Calculated properties

Task: estimate the DFT-HSE06 result for a vacancy of Ga in beta-Ga2O3 (C2/m) (charge 0, spin 1/2, on the Ga site with 4 O at a mean 1.84 Å, about C1 symmetry, nucleus: Ga with 5 O at 1.88 to 2.10 Å, 3.79 Å from the atom with the most spin) (remark: this charge is never the stable one; the isotropic part lacks core polarization).
Answer: isotropic ⁶⁹Ga hyperfine coupling a -7.44 MHz and axial ⁶⁹Ga hyperfine coupling b (A∥ = a + 2b) 0.72 MHz

Task: estimate the DD-PBE0 on HSE06 geometries result for a vacancy on the Zn sublattice (V_Zn) in IGZO (P2/m) (Ga and Zn ordered in rows, charge -1, spin 1/2, about Cs symmetry, nucleus: Ga with 5 O at 1.85 to 2.18 Å, 4.46 Å from the atom with the most spin, mean of 2 alike) (remark: this charge is never the stable one; the isotropic part lacks core polarization).
Answer: isotropic ⁶⁹Ga hyperfine coupling a -6.28 MHz and axial ⁶⁹Ga hyperfine coupling b (A∥ = a + 2b) 0.40 MHz

Q: What does DD-PBE0 on HSE06 geometries give for Ga on N's site in wurtzite GaN (P63mc) (charge 0, spin 1, about C3v symmetry, nucleus: Ga with 4 Ga at 2.22 to 2.31 Å, part of the defect and with the most spin) (remark: the isotropic part lacks core polarization)?
A: The isotropic ⁶⁹Ga hyperfine coupling a is -96.5 MHz and the axial ⁶⁹Ga hyperfine coupling b (A∥ = a + 2b) is -68.4 MHz.

Task: estimate the DD-PBE0 on HSE06 geometries result for an O-on-P substitution (O_P) in gallium(III) phosphide (charge 0, spin 1/2, about C3v symmetry, nucleus: Ga with 3 P at 2.36 Å, with the most spin) (remark: the isotropic part lacks core polarization).
Answer: isotropic ⁶⁹Ga hyperfine coupling a 1468 MHz and axial ⁶⁹Ga hyperfine coupling b (A∥ = a + 2b) 74.0 MHz

Q: What does DFT-HSE06 give for Ga on Si's site in α-quartz SiO2 (P3221) (charge 0, spin 1/2, about C1 symmetry, nucleus: Ga with 4 O at 1.76 to 2.00 Å, part of the defect, 2.0 Å from the atom with the most spin) (remark: HSE06, which gave the structure, may spread the hole too far; the isotropic part lacks core polarization)?
A: The isotropic ⁶⁹Ga hyperfine coupling a is -37.9 MHz and the axial ⁶⁹Ga hyperfine coupling b (A∥ = a + 2b) is -1.26 MHz.

Task: estimate the PBEsol on HSE06 geometries result for a F-on-As substitution (F_As) in gallium(III) arsenide (charge +1, spin 1/2, about Cs symmetry, nucleus: Ga with 4 As at 2.45 to 2.46 Å, 4.04 Å from the atom with the most spin, mean of 2 alike) (remark: this charge is never the stable one; the isotropic part lacks core polarization).
Answer: isotropic ⁶⁹Ga hyperfine coupling a 80.7 MHz and axial ⁶⁹Ga hyperfine coupling b (A∥ = a + 2b) 4.71 MHz